Simulation summary

Crystal, Space group, Functional, Result
CoCrGa₂Ir₂Ti₂, P4̄m2, r2SCAN meta-GGA, iridium 5d occupation number per atom 8.0; normalized first moment of the occupied Ir 5d projected density of states about EF -3.61 eV; gallium 4s occupation number per atom 1.2; normalized first moment of the occupied Ga 4s projected density of states about EF -7.93 eV; gallium 4p occupation number per atom 2.6; normalized first moment of the occupied Ga 4p projected density of states about EF -3.99 eV
MgC2S2O6F6, R-3, r2SCAN+rVV10, Pugh's ductility index (B/G) 1.21; longitudinal sound velocity 3.79 km/s; shear-wave speed cs 2.38 km/s; average elastic wave velocity vm 2.62 km/s; Debye temperature θD 335 K; κ_min 0.88 W m⁻¹ K⁻¹
FeIr₆Mg, P4/mmm, r2SCAN meta-GGA, g(EF) 0.83 per eV per atom
Cu₆Ge₂Mg, P4/mmm, r2SCAN meta-GGA, wavelength at the reflectance minimum 440 nm; R_min at the reflectivity dip 54 %
Ge₅S₂₈Y₁₂, P1, r2SCAN meta-GGA, effective mass of holes at 2° to the a-axis 1.5 m_0; hole mass along an axis tilted 10° from [11̄1̄] 20 m_0; hole mass along an axis tilted 10° from [011̄] 42 m_0
Bi₅La₈Sn, I4̄, r2SCAN+rVV10, mean atoms-in-molecules (AIM) basin volume for La 26.7 Å^3; mean atoms-in-molecules (AIM) basin volume for Sn 43.2 Å^3; mean atoms-in-molecules (AIM) basin volume for Bi 44.2 Å^3
AuBi, P6₃/mmc, r2SCAN+rVV10, imaginary dielectric function ε2 (interband only) at 0.5 eV 28; imaginary dielectric function ε2 (interband only) at 0.75 eV 17; imaginary dielectric function ε2 (interband only) at 1 eV 14; imaginary dielectric function ε2 (interband only) at 1.25 eV 15; imaginary dielectric function ε2 (interband only) at 1.5 eV 9.5; imaginary dielectric function ε2 (interband only) at 2 eV 9.4
AsSnV₆, Pm3̄, r2SCAN meta-GGA, unscreened free-carrier plasma energy ħω_p 3.07 eV; ħω of the lowest plasmon 20.19 eV; Q_LSP (−ε′/ε″) at 633 nm 0.11; opaque-surface solar absorptance α_sol 38 %; daylight transmission at 10 nm thickness 16 %; mean interband ε″ (800–2500 nm) 47